First-principles data

Pb4S3Se (space group Pmm2) by DSH -> computed min. direct gap 1.470 eV
NbCsS2 (space group P-6m2) by PBEsol -> single-crystal elastic constant C44 40.52 GPa, isotropic Poisson ratio (VRH) 0.241, longitudinal wave speed c_L in a polycrystal 4.998 km/s, speed of sound (shear waves, polycrystal) 2.921 km/s, elastic Debye temperature θ_D 346.1 K
NiVZr2Ge2 (space group P-4m2) by LDA -> computed E_gap 0.00 eV
Pt7Mn (space group I4/mmm), +2.25% uniaxial strain along [001] by PBEsol -> DOS near E_F (about ±0.4 eV) 1.143 states/eV per atom, highest spin magnetic moment among all atomic sites 3.836 Bohr magnetons
Ca6LiNa2N3Se3 (space group C2/m), +3% biaxial strain in the (100) plane by PET-MAD-S 1.6+D3(BJ) (machine-learned potential) -> average volume per atom 20.2 Å^3/atom
Pd2SrAsP3 (space group Imm2), +0.8% biaxial strain in the (010) plane by r2SCAN -> longest As–neighbour distance in the first coordination sphere 2.527 Å, lattice strain perpendicular to the (010) planes -0.569 %
Cu3SrGe4O12 (space group Im-3), -1% biaxial strain in the (001) plane by r2SCAN -> density 6.658 g cm⁻³, mean nearest-neighbor separation 1.946 Å, minimum first-shell distance around Sr 2.571 Å, longest Sr–neighbour distance in the first coordination sphere 2.593 Å, lattice strain perpendicular to the (001) planes 0.668 %
C4H4O2 (space group P-1), at 4 GPa by MN15-L (remark: doubtful) -> hole conductivity effective mass (directional harmonic mean) 2.459 m_0
ScMg2As2 (space group P-3m1), -3% biaxial strain in the (10-10) plane by r²SCAN+D3(BJ) -> lattice parameter c 6.412 Å, density 4.110 g cm⁻³, mean nearest-neighbor separation 2.602 Å, minimum first-shell distance around Mg 2.548 Å, longest Mg–neighbour distance in the first coordination sphere 2.658 Å, lattice strain perpendicular to the (10-10) planes 2.666 %
IrMoTaSc (space group F-43m), on the lattice of TiTaMoIr by HSE06 -> bulk elastic modulus 266 GPa
Ag5Ni (space group Cmmm) by PBEsol+DMFT -> maximum long-time d-shell magnetic moment in the paramagnetic phase 0.454 Bohr magnetons, maximum equal-time d-shell moment 0.993 Bohr magnetons, mass enhancement m*/m 2.025
Co3C (space group R-3c) by r2SCAN -> DOS near E_F (about ±0.2 eV) 0.711 states/eV per atom, spin polarisation in the vicinity of the Fermi level -69.88 %, highest spin magnetic moment among all atomic sites 1.348 Bohr magnetons